Computed values

Compound & Space group & Case & measured & Theory & Remark & Work function [eV] \\
\hline
FeSnAs & Pmn2$_{1}$ & (100) face, 4.5 Å film & - & revPBE & doubtful & 4.08 \\
NiGe (nickel germanide) & - & (001)-oriented film, about 9 Å thick, with Si for the outermost Ge & - & GGA-PBEsol & - & 4.45 \\
EuZn2PAs & P3m1 & (11-20) surface, 8.2 Å film & - & GGA-PBEsol & - & 3.25 \\
Ta$_{2}$NbC$_{3}$ & I4/mmm & (110) face, 8.9 Å film & - & GGA-PBE & - & 3.51 \\
Li9Al4 & P-1 & (100) surface, 13.0 Å film & - & GGA-PBE & - & 3.68 \\
WVS4 & C2/m & sheet, 4 layers & - & r²SCAN+D3(BJ)-ATM & - & 6.02 \\
PdBr$_{2}$ (palladium bromide) & R$\bar{3}$m & freestanding sheet, 3 layers & - & rev-vdW-DF2 & - & 5.65 \\
VN (vanadium mononitride) & P6$_{3}$/mmc & (10$\bar{1}$0) face, 4.8 Å film & VN (Fm-3m): work function = 3.56 eV & r²SCAN & - & 4.38 \\
Ni$_{2}$SiGe & Pmc2$_{1}$ & (010) face, 5.6 Å film & - & GGA-PBEsol & - & 4.49 \\
CoFe & Cmmm & (010) face, 8.0 Å film & - & GGA-PBEsol & - & 5.05 \\
TaTiC2 & P4/mmm & (110) surface, 4.4 Å film & - & GGA-PBEsol & - & 3.66 \\
Li$_{2}$Au$_{5}$ & C2/m & (100) face, 4.7 Å film & - & GGA-PBEsol & - & 4.93 \\
WGeSi & - & (010) film, about 8 Å thick ({001} on the underlying tetragonal axes), with Pt for the outermost Ge & - & DFT-LDA & - & 4.86 \\
Sn3SiS8 & - & Bi substituting for Sn (site 2 of 2) in a sheet, 1 in 6 & - & optB86b-vdW & - & 6.43 \\
TiNbGeSi$_{3}$ & C2 & (100) face, 6.3 Å film & - & r²SCAN & - & 4.32 \\
B20 NiSi & P213 & (001) surface, 8.9 Å film & NiSi (Pnma): work function = 4.82 eV & GGA-PBEsol & - & 4.80 \\
WReMoS$_{6}$ & - & freestanding sheet & - & DFT-LDA & doubtful: differences from other cells or methods may come from unequal k-meshes, smearings or other settings & 4.26 \\
bulk Janus 3R-MoSSe & - & freestanding sheet, 3 layers & - & rVV10 & doubtful & 3.86 \\
W$_{2}$MoSi$_{6}$ & C222 & (001) face, 6.6 Å film & - & GGA-PBE & - & 4.28 \\
NiAl$_{2}$ & Immm & (001) face, 16.0 Å film & - & DFT-LDA & - & 4.03 \\
Bi (bismuth) & - & (11$\bar{2}$0)-oriented film, about 14 Å thick & - & r²SCAN & - & 4.12 \\
Fe$_{4}$Co & I4/mmm & (001) face, 21.1 Å film & - & GGA-PBEsol & - & 4.04 \\
ZrSiS (zirconium silicon sulfide) & P4/nmm & (100) face, 5.3 Å film & - & GGA-PBEsol & - & 4.42 \\
fluorite-type nickel disilicide & - & (110) face, 11.5 Å film & NiSi2 (Fm-3m): work function = 5.03 eV & GGA-PBE & - & 4.51 \\